First-principles data

NbRbCl$_6$ in C2/c, #15 | HSE | calculated lowest direct bandgap: 3.31 eV | calculated band gap including spin-orbit coupling: 3.29 eV
RbMnH4 in C2/m | HSE | calculated lowest direct bandgap: 1.52 eV
FeMg$_6$O$_8$ in Fm$\bar{3}$m, #225 | HSE | calculated lowest direct bandgap: 3.39 eV
OsNiLi$_4$O$_6$ in C2, #5 | HSE | calculated lowest direct bandgap: 0.64 eV
C$_{12}$H$_{28}$Cd$_3$N$_{30}$O$_2$ in C2, #5 | HSE | calculated lowest direct bandgap: 4.30 eV | calculated band gap including spin-orbit coupling: 4.23 eV
PtGeS$_4$ in P2/m, #10 | r²SCAN+rVV10 | calculated lowest direct bandgap: 1.56 eV | calculated band gap including spin-orbit coupling: 1.27 eV
Cs2ReBrCl5 in I4mm | HSE | calculated lowest direct bandgap: 3.07 eV
ZnCuYP$_2$ in P3m1, #156 | HSE | calculated lowest direct bandgap: 1.40 eV | calculated band gap including spin-orbit coupling: 0.49 eV
PtNaKF$_6$ in P312, #149 | HSE | calculated lowest direct bandgap: 5.07 eV | calculated band gap including spin-orbit coupling: 4.80 eV | calculated E$_g$^dir (with SOC): 4.80 eV
SnCuNaCl$_6$ in P$\bar{3}$1c, #163 | r²SCAN+rVV10 | calculated lowest direct bandgap: 0.72 eV | calculated band gap including spin-orbit coupling: 0.71 eV
C10H10ClCrNO3 in P-1 | HSE | calculated lowest direct bandgap: 3.30 eV | calculated band gap including spin-orbit coupling: 3.26 eV
Al$_3$AgAs$_2$Se$_2$ in P$\bar{4}$m2, #115 | HSE | calculated lowest direct bandgap: 2.07 eV | calculated band gap including spin-orbit coupling: 2.01 eV
Hf$_2$MnSr$_3$O$_9$ in P$\bar{3}$m1, #164 | HSE | calculated lowest direct bandgap: 4.03 eV | calculated band gap including spin-orbit coupling: 3.98 eV
TaTi$_2$O$_6$ in C2/m, #12 | r²SCAN+U | calculated lowest direct bandgap: 0.82 eV | calculated band gap including spin-orbit coupling: 0.79 eV
CuLaCsCl$_5$ in C2/c, #15 | HSE | calculated lowest direct bandgap: 3.89 eV | calculated band gap including spin-orbit coupling: 3.85 eV | calculated E$_g$^dir (with SOC): 3.85 eV
YNaSiO$_4$ in Pnma, #62 | HSE | calculated lowest direct bandgap: 6.24 eV | calculated band gap including spin-orbit coupling: 6.07 eV